Simulation summary

compound & symmetry & functional & remark & energy of mixing ΔE_mix (reference states: SbPS and BiPS, both in space group P1) [meV/atom] \\
\hline
BiSbP2S2 & No. 1 & vdW-DF-cx & doubtful: it includes the strain energy of another functional's geometry & 10.26 \\